Calculations on a Fe_Li center in LiBaAs (No. 187) (Δμ at the growth limit of lowest defect ΔHf) with r2SCAN+rVV10 with HSE06 band edges yield a formation energy with the Fermi level at midgap of 0.66 eV.

With DFT-r2SCAN, we obtain for GdB2(10-11) surface (No. 191) (terminated by B over Gd) a Gd magnetic moment (topmost sites, within atomic spheres) of 7.06 μ_B.

Calculations on Ni2Ge3O8(110) surface (No. 12) (terminated by O over O and Ni) with r2SCAN+U yield a Ni magnetic moment (topmost sites, within atomic spheres) of 1.64 μ_B.

Calculations on a Cl_Se center in Mg2P2Se6 (No. 148) with DFT-HSE06 yield a (+/0) donor level above the valence band of 1.18 eV, a (+/0) donor level below the conduction band of 1.82 eV, a (0/−) acceptor level above the valence band of 1.28 eV and a (0/−) acceptor level below the conduction band of 1.72 eV.